Simulation summary

perovskite SrTiO3 with 1 Ba for Sr in 4 formula units, (110) film at -2% biaxial strain, space group Pmm2, pseudocubic axes a ≤ b | r²SCAN+rVV10 (remark: not checked against measurements; functionals disagree on how polar it is; for one orientation of the dopants; its symmetry isn't settled; omits the quantum motion that keeps real SrTiO3 non-polar; includes local shifts around the defects) | average Ti polar off-centering along a 0.066 Å | site-averaged Ti polar displacement δb 0.066 Å | mean polar off-centring of titanium along the c axis 0.000 Å